Computed values

Sn2PtNb2Zr3 [I4/m, #87] was studied in r2SCAN, where its formation energy per atom equals -0.50 eV atom⁻¹.
GeBr2 [Fd-3m, #227] was studied in HSE06, where its calculated minimum direct energy gap equals 3.44 eV.